1. SiO<sub>2</sub>(0001) α-quartz surface bearing 9.7 geminal silanols/nm², reaction O-H* + AlMe3 → O-AlMe2* + CH4 (first ligand exchange), surface cell area 1.44 nm²: rev-vdW-DF2//r2SCAN+rVV10 (remark: not checked against measurements) E<sub>ads</sub> before reaction (negative = bound) -0.83 eV, energy of the separated products relative to the separated reactants -1.90 eV, E<sub>rxn</sub> at the most stable site found (separated products vs. separated reactants) -2.64 eV, energy change from separated reactants to products still adsorbed on the surface -2.06 eV, desorption energy E<sub>des</sub> (gaseous product) 0.16 eV
2. amorphous In-Ga oxide (In:Ga = 1:2), O atom (bonded to 2 In and 2 Ga at 2.00 to 2.22 Å), defect-free, quenched sample 4: r2SCAN (remark: such values missed their lab check; a learned potential made the glass) ¹⁷O quadrupolar coupling constant C_Q 1.70 MHz, asymmetry parameter η of the electric field gradient tensor 0.53
3. single Nb adatom on suspended graphene containing a divacancy with its 4 edge atoms alternately replaced by N and O, at the site of strongest binding: r2SCAN+rVV10 magnitude of z relative to the sheet midplane 0.18 Å, Bader charge of Nb 1.96 e, m<sub>Hirshfeld</sub>(Nb) 0.89 μB, total spin moment M<sub>tot</sub> 1 μB, minimum Nb–O distance 1.96 Å, minimum Nb–N distance 2.07 Å
4. ZnInGaO<sub>4</sub> (space group R3m), phosphorus substitutional on indium (PIn), modeled as ordered, q = +2 defects at 1E20/cm³, no phonon scattering by electrons or holes: HSE06 (partly with r2SCAN force constants) + T-matrix and Boltzmann transport (remark: the same calculation in r2SCAN missed its lab check on dopants that give free carriers; the defect's scattering is probably a little low; the real, disordered material conducts heat much less well) mean phonon-defect scattering rate at 0.5 THz (force-constant perturbation only) 0.051 ns⁻¹, mean phonon-defect scattering rate at 1 THz (force-constant perturbation only) 0.86 ns⁻¹, mean phonon-defect scattering rate at 1.5 THz (force-constant perturbation only) 4.7 ns⁻¹, mean phonon-defect scattering rate at 2 THz (force-constant perturbation only) 26 ns⁻¹
5. uncoated GaN(10-10) substrate, ordered monolayer of the phosphonic acid C6H6F9O3P (R-PO(OH)2 → RPO3H* + H*, R = 1H,1H,2H,2H-perfluorohexyl, H* on a surface anion), Γ = 2.43 molecules nm⁻², 2/cell: rev-vdW-DF2 (remark: not checked against measurements; protons moved, so the layer isn't quite the equation's product) average reaction energy per adsorbate (uncoated surface and gas as reference, negative = favourable) -5.46 eV, reaction energy per unit area relative to the uncoated surface and gas-phase molecules (negative = favorable) -13.3 eV/nm²
6. α-Al2O3 (space group R-3c), interstitial Al, net spin 1 μB at charge +2 and 0 μB at charge +1: r2SCAN (remark: one charge is never the lowest (negative U)) ΔQ (+2/+1) 1.81 amu^½ Å, largest single-atom relaxation between charge states +2 and +1 0.21 Å
7. the aqueous cleavage of the Ti-N bond of Ti(NH2)3-NHTi(NH2)3 (a cluster model of a nitrogen-rich nitride of Ti) by HF2⁻, 3 further explicit waters, etchant at 1 mol/L, a path on which the metal first binds the new group: PBE0-D3(BJ)/SMD//B3LYP-D4 (remark: this method missed its lab check; the change with temperature is unreliable; rough, as its top isn't a saddle; the metal has fewer neighbors than in many solids, so may react far more easily than its film; the metal may hold too few waters; ωB97M-V's barriers on metals are below measured ones; forms with a further bridge, which can be much lower, were left out) log10 of the per-bond transition state theory rate in s⁻¹ at 80 °C in 1 M etchant 7.2
8. antiparallel bilayer of Bi2Se3 sliding from AbCaB CbAcB to AbCaB AcBaC stacking, stacking written from the bottom layer up, anion sites capitalized: optB86b-vdW (remark: not checked against measurements) in-plane lattice constant held at the single-layer value 4.131 Å, electrostatic potential step change (top − bottom, in vacuum) -48.4 mV, switchable out-of-plane polarization P_2D (half the absolute change in dipole per area) 0.214 pC/m, second-order 2D elastic constant C<sub>11</sub> of a single sheet 65.8 N/m, second-order 2D elastic constant C<sub>12</sub> of a single sheet 17.8 N/m
9. monoclinic HfO<sub>2</sub> (space group P2<sub>1</sub>/c), complex of a carbon substitutional on oxygen and a tungsten substitutional on hafnium (CO–WHf), most stable configuration of each charge state: HSE06 (remark: the supercell may bias an open shell's anisotropy; not checked against measurements) linear strain dependence of the formation energy under in-plane biaxial tension on (001), defect charge -1, Fermi level pinned at the valence band edge 14 meV/%, ∂E<sub>form</sub>/∂ε for [100] uniaxial loading with free lateral relaxation, tensile strain positive, charge -1, Fermi energy at the VBM -41 meV/%
10. interstitial H near the polar-face SiO<sub>2</sub>/4H-SiC interfaces, model 3, 2.3 Å into the 4H-SiC from interface 2, the C face, (000-1), of 4H-SiC against SiO2, bonded to 1 C at charge +1, bonded to 3 Si at charge -1, Fermi level at the VBM of 4H-SiC, against H2 molecules: HISS (remark: one site in one model; its depth differs with its charge; not checked against measurements) formation energy of the -1 charge state 4.74 eV
11. non-crystalline HfAl<sub>2</sub>O<sub>5</sub>, reaction Hf-O + H2 → Hf-H + H-O of one molecule with one Hf-O bond, a single bond of length 2.09 Å selected for low TS energy, target Hf bound to 6 O, departing O bound to 2 Al plus 1 Hf at 99° and 111° from the bond: transition-state theory on r2SCAN+rVV10 (remark: not checked against measurements; a learned potential made the glass; other bonds change too; the search is unsure in glasses with a metal; rough, as the saddle's unstable mode wasn't resolved; the attacked bond doesn't fully break; no tunnelling or back reaction) log10 of the reaction rate per bond in s⁻¹ at 400 °C, in equilibrium with the gas at 1 bar -4.9, log10 of the reaction rate per bond in s⁻¹ at 900 °C, in equilibrium with the gas at 1 bar -0.4
12. Y single atom on defective free-standing 1H-MoS<sub>2</sub> monolayer with a seven-atom vacancy (1 Mo + its 6 S neighbours), at the relaxed adatom position: r2SCAN+rVV10 minimum Y–S distance 3.19 Å
13. beta-Si3N4 (space group P63/m), Pd on Si's site, charge +1, spin 1/2, about Cs symmetry, nucleus: N with 2 Si at 1.75 Å and 1 Pd at 1.98 Å, 1.98 Å from the atom with the most spin: HSE06 ¹⁴N Fermi contact hyperfine constant 2.51 MHz, axial part b of the ¹⁴N hyperfine interaction (A∥ = a<sub>iso</sub> + 2b) 8.60 MHz, C<sub>Q</sub>(¹⁴N) 4.09 MHz, η<sub>Q</sub> 0.78, Voronoi spin population of the atom 0.132 electrons, s-orbital spin population in the atom's PAW sphere 0.003 electrons
14. thermal ALD of rhodium on Rh(111) from (acetylacetonato)(1,5-cyclooctadiene)rhodium and H<sub>2</sub>O<sub>2</sub>, doses: 10 Pa for 2 s then 100 Pa for 10 s, with 5 s purges, acac: acetylacetonate, cod: 1,5-cyclooctadiene: a mean-field microkinetic model on rev-vdW-DF2 (worse than guessing on published processes) (remark: this model missed its lab check; the model has no sink for the precursor's carbon, so any that stays limits growth; self-limited growth, with solid C favoured; the cycles swing, perhaps falsely, and their mean is taken) net Rh atom uptake per ALD cycle at 200 °C 1.0 atoms/nm²
15. 3C-SiC, iridium substitutional on silicon (IrSi), 3C polytype, charge 0, spin 1/2, about Cs symmetry, nucleus: C with 4 Si at 1.88 to 1.89 Å, 4.77 Å from the atom with the most spin, mean of 2 alike, the highest in isotropic coupling's size of 4 such: HSE06 (remark: probably depends on the cell's size) isotropic ¹³C hyperfine coupling constant 15.5 MHz, axial component b of the carbon-13 hyperfine tensor (A∥ = a + 2b) 0.88 MHz, Voronoi spin population of the atom 0.010 electrons, s-orbital spin population in the atom's PAW sphere 0.002 electrons, p contribution to the site's PAW-sphere spin magnetisation 0.004 electrons
16. C interstitial near the amorphous HfO<sub>2</sub>/amorphous InGaZn<sub>4</sub>O<sub>7</sub> interface, depth 1.7 Å in amorphous InGaZn<sub>4</sub>O<sub>7</sub> measured from interface 2, bonds to 3 O in the +4 charge state and to 2 O and 1 Zn in the +2 state: HSE06 (remark: one site in one model) spin-only total magnetic moment of the supercell, charge state +2 0.00 μB, length of the shortest bond formed by the C atom, with O, charge state +2 1.240 Å, IAO partial charge on C (charge state +2) 0.07 e
17. gaseous Zr(NCO)(OMe)3, name: (isocyanato)trimethoxozirconium: binary-encounter-Bethe (BEB) theory on G0W0 levels//ωB97X-D3(BJ) (remark: not checked against measurements) total electron-impact ionization cross section at 100 eV 23.5 Å², total electron-impact ionization cross section at 200 eV 19.4 Å², total electron-impact ionization cross section at 500 eV 11.8 Å², total electron-impact ionization cross section at 1000 eV 7.25 Å²
18. Ni(CO)<sub>4</sub> on Al/Ni-terminated NiAl(110) with 2.1 preadsorbed C<sub>2</sub>H<sub>5</sub> per nm², 0.94 nm² surface supercell: r2SCAN+rVV10//rev-vdW-DF2 (remark: the same calculation in rev-vdW-DF2 missed its lab check on clean surfaces; an adsorbed state may be short-lived) change in adsorbate binding energy from the clean surface (positive = weakened, negative = strengthened) -0.11 eV
19. NO on the Ge(100)-(2×1):H surface, one H on every dimer atom, coverage 0.78 per nm², reacted: its N on 2 Ge, inserted into a surface bond, and in the surface 1 Ge-Ge bond opened: r2SCAN+rVV10 (remark: not checked against measurements; other products may be lower) energy of reactive adsorption from the gas phase, negative for exothermic adsorption -0.70 eV
20. Si(110), with one H on each top Si atom, etch step (*Si)SiF3 + HCl(g) → *SiH + SiClF3(g) (HCl breaking the last Si-Si back bond; once the site has reacted with 2 HF), 1.25 nm² cell: RPBE//r2SCAN+rVV10 (remark: not checked against measurements; may include the relief of strain in an etched pit) ΔE<sub>rxn</sub> with reactants and products at infinite separation -2.81 eV, relative energy of the adsorbed product state (separated reactants = 0) -2.59 eV, desorption energy E<sub>des</sub> of the volatile product -0.22 eV
21. a-Ga-Zn-O (cation ratio Ga:Zn = 2:1), O atom (neighbours Zn at 1.81 Å (which has 4 O), Zn at 1.84 Å (4 O), Zn at 1.91 Å (5 O)), no defects, quench #2, broadening = 1 eV, energy calibrated to expt. ZnO peak: LAK with a full core hole on r2SCAN geometries (remark: such values missed their lab check; a learned potential made the glass) E<sub>onset</sub> (O K-edge, σ = 0.25 Mb) 531.26 eV, intensity-weighted mean energy of the O K-edge absorption (528–548 eV) 539.06 eV, photon energy of the 1st of 4 absorption maxima at the oxygen K edge 535.0 eV, O K-edge XAS peak position (peak 2 of 4) 537.7 eV, O K-edge absorption peak energy (3rd of 4 peaks) 539.5 eV, energy of the 4th of 4 peaks in the oxygen K-edge X-ray absorption spectrum 545.5 eV
22. gaseous PdCl2(cod), name: dichloro(1,5-cyclooctadiene)palladium: binary-encounter-Bethe (BEB) theory on Hartree-Fock orbitals with an ωB97M-V threshold (remark: not checked against measurements) total electron-impact ionization cross section at 70 eV 29.0 Å², total electron-impact ionization cross section at 100 eV 28.4 Å², total electron-impact ionization cross section at 200 eV 22.8 Å², total electron-impact ionization cross section at 500 eV 13.5 Å², total electron-impact ionization cross section at 1000 eV 8.19 Å²
23. lone Al adatom at a square-microfaceted A step on Pd(111): transition-state theory on RPBE with PBEsol's prefactor (remark: the same calculation in r2SCAN+rVV10 missed its lab check on barriers; the adatom is metastable, as it's lower once it enters or rearranges the surface; the slab's magnetism may be an artefact) per-path rate constant for hopping along the foot of the step at 25 °C 760 s⁻¹, per-path rate constant for hopping along the foot of the step at 100 °C 76000 s⁻¹, per-path rate constant for hopping along the foot of the step at 250 °C 1.4e+07 s⁻¹, per-path rate constant for hopping along the foot of the step at 400 °C 2.6e+08 s⁻¹
24. MgO, complex of a titanium substitutional on magnesium and an oxygen vacancy (TiMg–VO), charge 0, spin 1, about C4v symmetry, nucleus: O with 5 Mg at 2.08 to 2.10 Å and 1 Ti at 2.27 Å, 2.27 Å from the atom with the most spin: HSE06 principal component of A(¹⁷O) with the smallest absolute value -0.38 MHz, ¹⁷O A-tensor eigenvalue of intermediate magnitude -0.38 MHz, oxygen-17 hyperfine interaction tensor eigenvalue farthest from zero 1.87 MHz, core correction A<sub>1c</sub> to the ¹⁷O Fermi-contact hyperfine coupling 0.66 MHz